Task: estimate the DFT-r2SCAN result for $\mathrm{Ca_{B}}$ in zinc blende boron nitride.
Answer: Ca–N nearest-neighbour bond length for charge 0 1.90 angstrom, magnitude of the Ca displacement from its lattice site for defect charge 0 0.25 angstrom, Ca–N nearest-neighbour bond length for charge -1 1.95 angstrom and magnitude of the Ca displacement from its lattice site for defect charge -1 0.03 angstrom

Task: estimate the DD-RSH-CAM result for $\mathrm{Ca_{Ga}}$ in Al$_7$GaN$_8$ [Cm, #8] (an ordered alloy).
Answer: Ca–N nearest-neighbour bond length for charge +2 2.14 angstrom, magnitude of the Ca displacement from its lattice site for defect charge +2 0.13 angstrom, Ca–N nearest-neighbour bond length for charge +1 2.17 angstrom, magnitude of the Ca displacement from its lattice site for defect charge +1 0.14 angstrom, Ca–N nearest-neighbour bond length for charge 0 2.17 angstrom and magnitude of the Ca displacement from its lattice site for defect charge 0 0.12 angstrom